Computed values

With optB88-vdW//r²SCAN+rVV10, we obtain for the reaction Hf(NMe2)4 → C8H23HfN4* + H* (by C-H scission; Hf(NMe2)4 = tetrakis(dimethylamido)hafnium) at a full inhibitor layer of 2,2,6,6-tetramethyl-3,5-heptanedione (enol) (bound by Hthd → C11H19O2* + ½ H2; 1.3 per nm²) on bare W(110) surface (supercell area of 1.48 nm²) (remark: not checked against measurements; other bonds change too) a ΔE_r for forming the adsorbed products from the non-interacting reactants of -0.69 eV.
Calculations on a fully strained (unrelaxed in-plane) epitaxial Ni layer on Pd(111) with r²SCAN+rVV10 (remark: this method missed its lab check on wetting; the slab's magnetism may be an artefact) yield a ΔE per atom for adding monolayer 1 from unstrained bulk metal (< 0 for wetting) of 0.41 eV, a formation energy per atom of monolayer 2 relative to the unstrained bulk metal of 0.15 eV, an areal energy cost of depositing the first monolayer from the bulk metal (negative if favorable) of 0.99 J m-2, an E_b(1 ML) = (E_slab + N E_atom − E_ML/slab)/N of 4.44 eV and an energy cost per atom of placing the first monolayer in the second layer, with the substrate's top layer above it of -0.57 eV.
Calculations on Al_Zr in the TiN(001)/m-ZrO2(010)/TiN(001) stack with 5.5 excess O per nm² (N = 9.2×10¹³ cm⁻², m-ZrO2 site coordinated to 7 O, 3.4 Å from the electrode's outermost plane at interface 1) with r²SCAN (remark: one site in one model; the defect moves or rebonds away from this site; includes a wider rearrangement of the stack; not checked against measurements) yield a formation energy with E_F pinned to the electrode's Fermi level, against fcc Al and hcp Zr of 1.69 eV.
Calculations on a surface Si atom (bonded to 4 Ni and Si, and to Cl of the adsorbate; 0.1 Å above the adsorbate-free surface's top heavy atom) beside reacted SiHCl3 (split into Cl2HSi (on Ni and Si) and Cl (on Si)) on bare NiSi (010) substrate (Pnma axes, b < a, c) (θ = 0.89 nm⁻²) with r²SCAN ΔSCF on r²SCAN+rVV10 geometries (remark: its lab check passed, but had no case like this; the thin slab distorts; the surface is metastable, as it has a lower form; other products may be lower) yield a Si 2p3/2 core-electron binding energy (CEBE) from E_F on a scale anchored to one measured line of 99.87 eV, a silicon 2p3/2 core-electron binding energy shift (ΔCEBE) from the same level in the substrate of 0.31 eV, a ΔBE_initial(Si 2p3/2) vs. substrate peak of 0.22 eV and a final-state contribution to the Si 2p3/2 core-level shift relative to the substrate peak of 0.09 eV.
With rev-vdW-DF2, we obtain for the C(CHCH2)CHCHCHCHCH ring adsorbed on Ru(0001) (remark: this method missed its lab check on binding energies) a G_ads (harmonic), 10 Pa, 200 °C of -2.31 eV, a G_ads (harmonic), 10 Pa, 300 °C of -2.00 eV and a G_ads (harmonic), 10 Pa, 400 °C of -1.68 eV.
Calculations on Sb on Mo's site in free-standing monolayer 2H-MoS2 with r²SCAN+rVV10 (remark: such values missed their lab check) yield a trap level E_t − E_v (0/+) of 0.02 eV, a trap depth E_c − E_t (0/+) of 1.75 eV, an ε(+1/0) vs. vacuum of -6.14 eV, a trap level E_t − E_v (-/0) of 0.86 eV, a trap depth E_c − E_t (-/0) of 0.91 eV and an ε(0/-1) vs. vacuum of -5.30 eV.
Calculations on the etch step (*O)3SiH + HF(g) → (*O)2SiHF + *OH (HF breaking the Si-O back bond) on OH-terminated SiO2(101) (α-cristobalite, single silanols, 4.9 OH nm⁻²) (in-plane cell area of 1.63 nm²) with RPBE//r²SCAN+rVV10 (remark: r2SCAN+rVV10 missed its lab check on barriers) yield an E_act (adsorbed reactants → TS) of 1.49 eV, an E(TS) − E(separated reactants) of 1.10 eV and a reverse barrier of 0.57 eV.
With r²SCAN+rVV10, we obtain for trisilylamine adsorbed on 4H-SiC(0001), with one H on each top Si atom (not dissociated, surface concentration 1.02E14 cm-2) a closest-contact distance between adsorbate Si and surface H atoms not bonded to each other of 3.38 angstrom.
With HSE, we obtain for phosphorus at the nitrogen position in wurtzite AlN (ground-state configuration in each charge state) (remark: not checked against measurements) a relaxation volume (charge state +1, electron reservoir at the VBM) of 14.2 Å³, a relaxation volume at charge +1, Fermi level at the bottom of the conduction band of 21.2 Å³, a gradient of formation energy against tensile biaxial strain, (001) plane, charge +1, p-type limit (E_F at VBM) of -273 meV/% and a strain coefficient of the formation energy for uniaxial stress along [100], tension positive, charge state q = +1, E_F = VBM of -97 meV/%.
With RPBE on r²SCAN+rVV10 geometries, we obtain for a Pca2_1 HfO2(001) ferroelectric capacitor with CoAl(110) top and bottom electrodes in short circuit (single-domain film of 8 cation layers, sharp interfaces, CoAl (CsCl structure) strained to the film lattice, P relative to cubic fluorite) (remark: the same calculation in r2SCAN+rVV10 missed its lab check; the electrode is strained by up to 7.3%; includes any change in the interface's bonding) a ferroelectric modulation of the electron barrier height (polarisation away from minus towards the electrode) of -0.87 eV.
Calculations on gaseous Re(OH)2⁺ (triplet, cation of: dihydroxorhenium) with PBE0-D3(BJ)//ωB97X-D3(BJ) (remark: a ground state's spin is unsure) yield a relative electronic energy of the quintet state (triplet = 0) of -0.07 eV.
With scalar-relativistic PBE0, we obtain for a free pair of neutral zirconium and xenon atoms (most stable electronic state found, E = 0 for the dissociated atoms) (remark: not checked against measurements) an interatomic potential at 1.4 Å of 64.86 eV, an interatomic potential at 1.5 Å of 45.24 eV, an interatomic potential at 1.6 Å of 31.68 eV, an interatomic potential at 1.8 Å of 15.61 eV, an interatomic potential at 2 Å of 7.534 eV and an interatomic potential at 2.2 Å of 3.545 eV.
With ωB97X-D3(BJ), we obtain for gaseous Ru(Me-amd)⁻ (quintet, anion of: (N,N'-dimethylacetamidinato)ruthenium) a distance from the Ru centre to the nearest ligand N atom of 2.267 angstrom, a longest center-to-ligand Ru–N distance of 2.272 angstrom and a θ(N–Ru–N) of 59 deg.
Calculations on Be-doped rock-salt MgO (2 Be replacing Mg in 16 formula units) (one quasi-random cell, (001) film at +2% biaxial strain, space group P1, pseudocubic axes a ≤ b, single domain at 0 K and fixed strain) with DFT-LDA (remark: the same calculation in r2SCAN+rVV10 missed its lab check; r2SCAN+rVV10 misses the rise in permittivity seen in real (Be,Mg)O films) yield an avg. static dielectric constant κ of 10.5, a through-thickness static relative permittivity of 8.51, a static ε_r (E ∥ a) of 11.3, a total (electronic + ionic) dielectric constant along b of 11.8 and a static k value in the c direction of 8.51.
With PBEsol ΔSCF on r²SCAN+rVV10 geometries, we obtain for a Hf atom (in Cl3Hf; bonded to 3 Cl, and to 2 O of the surface) of the adsorbed product of the step O-H* + HfCl4 → O-HfCl3* + HCl on Si(100)-(2×1) with one OH and one H coadsorbed on each dimer in a non-alternating arrangement along the row (θ = 0.85 nm⁻²) (remark: not checked against measurements; the product may have lower forms; less sure, as electrons probably drifted into a level that the hole pulls down; less sure for a transition metal in a compound) a ΔBE(Hf 4f7/2) vs. gas-phase HfCl4 (reference Hf bonded to 4 Cl) of -2.69 eV.
With PBE0-D3(BJ), we obtain for the gas-phase reaction Al(CH3CH(CH2)CH3)2(iPr-amd) → Al(CH3CH(CH2)CH3)2 + iPr-amd (iPr-amd: N,N'-diisopropylacetamidinate) (remark: not checked against measurements) a Δ_rH(298 K) of 495.8 kJ/mol and a ΔS_reaction (T = 298 K, P = 1 bar) of 225 J/(mol K).
Calculations on a free pair of neutral titanium and bromine atoms (most stable electronic state found, E = 0 for the dissociated atoms) with scalar-relativistic ωB97M-V (remark: not checked against measurements) yield an interatomic potential at 0.25 Å of 8271.2 eV, an interatomic potential at 0.3 Å of 5400.9 eV, an interatomic potential at 0.35 Å of 3741.8 eV, an interatomic potential at 0.4 Å of 2614.4 eV, an interatomic potential at 0.45 Å of 1828.5 eV and an interatomic potential at 0.5 Å of 1317.7 eV.
Calculations on the second transition state in the aqueous cleavage of the Si-Si bond of Si(SiH3)(SnH3)(OH)-SiH3 (a cluster model of SiGeSn) by HF (3 further explicit waters, etchant at 1 mol/L, associative path; at this point: Si-Si breaks and 2 H transfers) with B3LYP-D4/C-PCM (remark: a structure keeps a stray imaginary mode) yield a d(Si–Si) for the bond to the leaving group of 3.609 angstrom and a magnitude of the imaginary wavenumber of 57 cm^-1.
Calculations on amorphous indium zinc oxide (2:1 In:Zn) with one O replaced by N (parent site O, CN = 4: Zn (1.98 Å), In (2.12, 2.12, 2.59 Å)) with DD-PBE0 (remark: a learned potential made the glass; not checked against measurements, and a related check on crystals missed; one site in one model) yield a trap depth E_c − E_t (-/+) of 0.79 eV and a trap level E_t − E_v (-/+) of 1.75 eV.
With r²SCAN+rVV10, we obtain for a surface O atom (bonded to 2 Ga, and to Si of the adsorbate; 0.2 Å above the adsorbate-free surface's top heavy atom) beside the adsorbed product of the step SiMe3(NMe2) → SiMe3* + NMe2* on clean β-Ga2O3(010) surface (θ = 0.73 nm⁻²) (remark: the surface is metastable, as it has a lower form; the product may have lower forms) a minimum O–Ga bond length of 1.93 angstrom, a maximum O–Ga bond length of 2.11 angstrom and a length of the O-Si bond to the adsorbed species of 1.69 angstrom.
Calculations on an ordered monolayer of the phosphonic acid C2H7O3P (R-PO(OH)2 → RPO3H* + ½ H2, R = ethyl) on bare TiN(100) surface with optB88-vdW on rev-vdW-DF2 geometries (remark: not checked against measurements; a small difference, which magnifies errors) yield a grafting energy per additional molecule between grafting densities of 3.20 and 3.74 nm⁻² (negative = favourable) of -2.9 eV and a grafting energy per additional molecule between grafting densities of 3.74 and 4.48 nm⁻² (negative = favourable) of -3.6 eV.
With r²SCAN+rVV10, we obtain for nickel at the germanium position in orthorhombic GeSe a no. of unpaired electrons for defect charge 0 of 2, a no. of unpaired electrons for defect charge -1 of 1, a no. of unpaired electrons for defect charge -2 of 0.0, a local magnetic moment on the Ni atom in charge state 0, within its PAW sphere of 1.29 μB and a local magnetic moment on the Ni atom in charge state -1, within its PAW sphere of 0.79 μB.
With ωB97M-V//ωB97X-D3(BJ), we obtain for gaseous ZnEt(OSiH3) (name: ethyl(siloxo)zinc) a C 2p character of the vertically ionized orbital of 47 %, an O 2p character of the vertically ionized orbital of 20 %, a H 1s character of the vertically ionized orbital of 18 %, a Zn 4s character of the vertically ionized orbital of 8 % and a r_rms of the orbital vacated on vertical ionisation of 2.5 angstrom.
Calculations on surface-mediated loss of the CH3CH(CH2)NC(CH3)NCH(CH3)CH3 ligand, Cu(CH3CH(CH2)NC(CH3)NCH(CH3)CH3)* → Cu* + CH3CH(CH2)NC(CH3)NCH(CH3)CH3*, on Al-terminated θ-CuAl2(001) with r²SCAN+rVV10//rev-vdW-DF2 (remark: the same calculation in rev-vdW-DF2 missed its lab check; the saddle has no imaginary mode on a rigid slab; the surface itself rearranges) yield a reaction barrier measured from the adsorbed reactant of 0.67 eV.